Compound	System	Theory	Remark	Result
C substituting for Si at the (114)[1-10] symmetric tilt grain boundary in C11b WSi2	most stable site, one solute atom per 0.82 nm²	r²SCAN	-	shortest C-Si distance from the solute 1.82 Å; shortest C-W distance from the solute 2.06 Å; Bader charge of the C solute -1.70 e; Voronoi volume of the C solute 11.4 Å³
3-layer stack of WSi2N4 in AbBcBbA BcCaCcB AbBcBbA stacking	sites lettered from the bottom, anions in capitals	LDA	not checked against measurements	spacing between the facing atomic planes of layers 1 and 2 (from the bottom) 3.001 Å; spacing between the facing atomic planes of layers 2 and 3 (from the bottom) 3.001 Å
the gas-phase reaction SiH2(C2H4) → SiH2 + C2H4	-	a collision-limit estimate on PBE0-D3(BJ)	not checked against measurements	log10 of an upper bound on the high-pressure rate constant in s⁻¹ (200 °C) -5.7; log10 of an upper bound on the high-pressure rate constant in s⁻¹ (300 °C) -1.6; log10 of an upper bound on the high-pressure rate constant in s⁻¹ (400 °C) 1.3
fluorinated bixbyite Y2O3(111), with 3.1 bridging F per nm²	etch step *YF2 + *O + HF(g) + H2O(g) → *YF2-F + *O-H + H2O(g) (HF splitting its H-F bond over YF2 and O, with H2O as the proton's relay), 1.94 nm² cell	r2SCAN+rVV10	-	zero-point correction to the co-adsorption energy of both molecules before reaction 0.16 eV; zero-point correction to the reaction energy (from the separated reactants to the separated products) 0.10 eV